Simulation summary

[r²SCAN+rVV10] In3AsS3 in R-3m: density = 5.09 g/cm³, energy above the convex hull of competing phases = 37 meV/atom, E_coh = 3.51 eV per atom
[LDA] MgRhCd in Cmcm: density = 8.39 g/cm³, total DOS at the Fermi energy = 0.29 per eV per atom
[r²SCAN+U] Sr2Fe2GeO7 in P21: density = 4.37 g/cm³, energy above the convex hull of competing phases = 4 meV/atom
[r2SCAN] BaThNb4Si4C2 in P4/mmm: density = 6.69 g/cm³, energy above the convex hull of competing phases = 114 meV/atom, E_coh = 6.19 eV per atom, total DOS at the Fermi energy = 0.44 per eV per atom
[r2SCAN] TaRe in Pm-3m: density = 18.84 g/cm³, E_coh = 8.26 eV per atom, total DOS at the Fermi energy = 0.207 per eV per atom
[PBEsol] SrIr4Al2Si2 in P4/mmm: density = 11.47 g/cm³, energy above the convex hull of competing phases = 35 meV/atom, total DOS at the Fermi energy = 0.20 per eV per atom
[r²SCAN+rVV10] Cs2InBTe5 in P-1: density = 4.86 g/cm³, energy above the convex hull of competing phases = 79 meV/atom, E_coh = 3.16 eV per atom
[r2SCAN] CdCoO3 in Pnma: density = 6.94 g/cm³, energy above the convex hull of competing phases = 146 meV/atom, E_coh = 3.92 eV per atom
[r2SCAN] Zr3AlN in Pm-3m: density = 5.91 g/cm³, E_coh = 6.05 eV per atom, total DOS at the Fermi energy = 0.658 per eV per atom
[r²SCAN+rVV10] RbAg2TaTe4 in I-42m: density = 6.00 g/cm³, energy above the convex hull of competing phases = 145 meV/atom, E_coh = 3.50 eV per atom
[r2SCAN] La5Ge3C in P6_3/mcm: density = 6.23 g/cm³, energy above the convex hull of competing phases = 97 meV/atom, E_coh = 5.05 eV per atom, total DOS at the Fermi energy = 0.96 per eV per atom
[r²SCAN+rVV10] Cu2Al2Te3S in C2: density = 5.04 g/cm³, energy above the convex hull of competing phases = 33 meV/atom, E_coh = 3.79 eV per atom
[r2SCAN] Ni3Ga3Ge2 in R3m: density = 7.78 g/cm³, energy above the convex hull of competing phases = 46 meV/atom, total DOS at the Fermi energy = 0.29 per eV per atom
[r2SCAN] Fe2MnAl in I4/mmm: density = 6.35 g/cm³, energy above the convex hull of competing phases = 85 meV/atom, E_coh = 4.14 eV per atom, total DOS at the Fermi energy = 0.73 per eV per atom
[r2SCAN] K2Y3BO4N2 in R-3m: density = 4.03 g/cm³, energy above the convex hull of competing phases = 38 meV/atom, E_coh = 5.96 eV per atom
[r2SCAN] TiRhPtAl7 in I4mm: density = 5.44 g/cm³, energy above the convex hull of competing phases = 24 meV/atom, E_coh = 4.80 eV per atom, total DOS at the Fermi energy = 0.27 per eV per atom
[r2SCAN] Bi2O5 in C2/c: density = 8.77 g/cm³, E_coh = 3.42 eV per atom, total DOS at the Fermi energy = 0.039 per eV per atom
[r2SCAN] TlAl2N2 in P3m1: density = 6.69 g/cm³, energy above the convex hull of competing phases = 231 meV/atom, E_coh = 4.84 eV per atom, total DOS at the Fermi energy = 0.18 per eV per atom
[r2SCAN] LiBa2Sn in Pnma: density = 4.44 g/cm³, energy above the convex hull of competing phases = 70 meV/atom, E_coh = 2.73 eV per atom, total DOS at the Fermi energy = 0.13 per eV per atom
[r²SCAN+D4] BiAl5Si2Te4 in C2/m: density = 4.24 g/cm³, energy above the convex hull of competing phases = 54 meV/atom
[r2SCAN] TiW2Cd in P4/nmm: density = 12.70 g/cm³, energy above the convex hull of competing phases = 52 meV/atom, E_coh = 5.45 eV per atom, total DOS at the Fermi energy = 0.52 per eV per atom
[r2SCAN] Mn2Fe3Al4 in P-3m1: density = 5.44 g/cm³, energy above the convex hull of competing phases = 49 meV/atom, E_coh = 4.10 eV per atom, total DOS at the Fermi energy = 0.50 per eV per atom
[r²SCAN+rVV10] CsAg2CdAlS4 in P2/c: density = 3.85 g/cm³, energy above the convex hull of competing phases = 77 meV/atom, E_coh = 3.55 eV per atom
[r²SCAN+U] Sr3V2Si3O12 in Ia-3d: density = 4.49 g/cm³, energy above the convex hull of competing phases = 28 meV/atom
[r²SCAN+rVV10] Sn3O2F2 in C2/c: density = 5.83 g/cm³, energy above the convex hull of competing phases = 37 meV/atom, E_coh = 4.40 eV per atom
[vdW-DF3-opt2] Nb2SiS4F3 in R3m: density = 3.36 g/cm³, energy above the convex hull of competing phases = 56 meV/atom, total DOS at the Fermi energy = 0.29 per eV per atom
[r²SCAN+rVV10] Ga3AlO6 in Pna2_1: density = 5.64 g/cm³, energy above the convex hull of competing phases = 21 meV/atom, E_coh = 5.42 eV per atom
[r²SCAN+rVV10] Ca2Y2Bi3 in R-3m: density = 5.88 g/cm³, E_coh = 3.87 eV per atom
[r2SCAN] SrCaLaCu2ZnSi3 in Ama2: density = 4.61 g/cm³, E_coh = 3.99 eV per atom, total DOS at the Fermi energy = 0.232 per eV per atom
[r2SCAN] BaPd5 in Pnma: density = 9.00 g/cm³, energy above the convex hull of competing phases = 82 meV/atom, E_coh = 4.04 eV per atom, total DOS at the Fermi energy = 0.86 per eV per atom [lab value: BaPd5 (CaCu5 type, P6/mmm): density = 9.66 g/cm³ (X-ray density, X-ray powder diffraction)]
[r2SCAN] Zn2NiO4 in C2/m: density = 5.98 g/cm³, energy above the convex hull of competing phases = 15 meV/atom, E_coh = 4.04 eV per atom
[PBEsol] YZrNi2 in Amm2: density = 7.03 g/cm³, energy above the convex hull of competing phases = 46 meV/atom, total DOS at the Fermi energy = 0.77 per eV per atom